Within r²SCAN+U shifted to the HSE06 gap, Cs2UIBr5 (I4mm, no. 107) is found to have a refractive index n (λ → ∞) of 1.79, an ε∞ of 3.19, an index of refraction at 589 nm of 1.83, a long-wavelength birefringence of 0.017, a Δn(589 nm) of 0.023 and an Abbe number of 24.

Within r²SCAN+rVV10 shifted to the HSE06 gap, Sr6SeS5 (C2/m, no. 12) is found to have a refractive index n (λ → ∞) of 2.09, an ε∞ of 4.38, an index of refraction at 589 nm of 2.17, a long-wavelength birefringence of 0.000, a Δn(589 nm) of 0.000 and an Abbe number of 18.

Li2SrRu2O7 (I4/mmm, no. 139) was studied in r²SCAN shifted to the HSE06 gap, where its refractive index n (λ → ∞) equals 2.82, its ε∞ equals 7.95, its index of refraction at 589 nm equals 3.37, its long-wavelength birefringence equals 0.291, its Δn(589 nm) equals 0.618 and its photon energy hν at the 1 per micron onset of direct absorption equals 2.19 eV.

Within r²SCAN+U shifted to the HSE06 gap, Fe3V2Sb(PO4)6 (R3, no. 146) is found to have a refractive index n (λ → ∞) of 1.82, an ε∞ of 3.31, an index of refraction at 589 nm of 1.75, a long-wavelength birefringence of 0.168, a Δn(589 nm) of 0.053 and a photon energy hν at the 1 per micron onset of direct absorption of 1.73 eV.

Tl2HoYSe4 (P2/m, no. 10) was studied in r²SCAN+rVV10 shifted to the HSE06 gap, where its refractive index n (λ → ∞) equals 2.72, its ε∞ equals 7.38, its index of refraction at 589 nm equals 2.96, its long-wavelength birefringence equals 0.103, its Δn(589 nm) equals 0.133 and its photon energy hν at the 1 per micron onset of direct absorption equals 2.96 eV.

VWSe2S2 (P-6m2, no. 187) was studied in r²SCAN+rVV10 shifted to the HSE06 gap, where its refractive index n (λ → ∞) equals 3.57, its ε∞ equals 12.8, its index of refraction at 589 nm equals 4.07, its long-wavelength birefringence equals 0.843, its Δn(589 nm) equals 0.937 and its photon energy hν at the 1 per micron onset of direct absorption equals 1.27 eV.

Within r²SCAN shifted to the HSE06 gap, ZnGeO3 (Pnma, no. 62) is found to have a refractive index n (λ → ∞) of 1.99, an ε∞ of 3.95, an index of refraction at 589 nm of 2.02, a long-wavelength birefringence of 0.008, a Δn(589 nm) of 0.010 and an Abbe number of 43.

Within r²SCAN shifted to the HSE06 gap + SOC, Pb3Bi2Se6 (R-3m, no. 166) is found to have a refractive index n (λ → ∞) of 4.84, an ε∞ of 23.4, an index of refraction at 589 nm of 5.01, a long-wavelength birefringence of 0.300, a Δn(589 nm) of 0.120 and a photon energy hν at the 1 per micron onset of direct absorption of 0.43 eV.